Crystal, Symmetry, Case, Theory, Result
C₂N₂TaW₃, Cm, "+1.6% [001] uniaxial strain, lateral dimensions fixed", r2SCAN, mean distance to the nearest neighbour 2.198 Å; shortest distance from C to its first shell of neighbours 2.197 Å; longest distance from C to its first shell of neighbours 2.244 Å
GePd₂, P4/nmm, "biaxial ε_∥ = -2.4%, (001) plane", PBEsol, volume 14.7 Å³/atom